Simulation summary

formula  space group  system  theory  remark  theoretical band gap [eV]
V5Ir  Cmmm  (010) surface, 18.7 Å film  HSE06 hybrid DFT  -  0.00
Mg-Ga compound Mg$_{3}$Ga  R$\bar{3}$m  (0001) slab, 9.9 Å film  HSE06 hybrid DFT  -  0.00
HfGeSe$_{4}$  I4$_{1}$/a  -  HSE06 hybrid DFT  -  0.00
cubic rubidium hexaiodopalladate(IV)  -  -  BLYP  doubtful: the gap is so narrow that the bands may be crossed or inverted  0.14
In$_{3}$Ga$_{2}$As$_{2}$Sb$_{3}$  I$\bar{4}$m2  (100) slab, 8.7 Å film  HSE06 hybrid DFT  -  0.92
TiPtSi2  Pmn21  (100) surface, 6.0 Å film  DFT (PBEsol)  -  0.00
calcium magnesium cobalt oxide CaMgCo$_{3}$O$_{8}$  Cm  -  DFT (PBEsol)  -  0.00
Cr-Ru compound Cr$_{8}$Ru$_{5}$  -  (10$\bar{1}$1) slab, about 8 Å thick, with Mo for the outermost Cr  DFT (PBEsol)  -  0.00